Compound & Space group & Case & Theory & Electron mobility μ_e at 300 K along the second-highest-mobility axis (AMSET) [cm²/Vs] & Relative contribution of polar optical phonons to electron scattering in the pure crystal at 300 K [%] & Fröhlich scattering rate for electrons in the pristine material at 300 K [per ps] & AMSET-calculated mobility at 300 K for an electron concentration of 10¹⁹ cm⁻³ [cm²/Vs] & Electrical conductivity at an electron concentration of 10¹⁹ cm⁻³ and 300 K (AMSET) [S/cm] & Peak n-type ZT at 300 K with an assumed lattice thermal conductivity \\
\hline
MgO (magnesia) & Fm-3m, No. 225 & temperature: 300, carriers: electrons, doping: 19 & r²SCAN & 234 & 93 & 18.6 & 121 & 194 & 0.12 \\
InCd2AgSe4 & Pmn2_1, No. 31 & temperature: 300, carriers: electrons, doping: 19 & r²SCAN & 640 & 95 & 25.9 & 536 & 859 & 0.14 \\